First-principles data

Compound & Method & Nearest surface Al distance from adsorbate Cu [Å] & Minimum Cu(ads)-Cu(surf) bond distance [Å] \\
\hline
atomic Cu adsorbed on Al/Cu-terminated η2-CuAl(001) (axes b < c < a) & rev-vdW-DF2 & 2.45 & 2.50 \\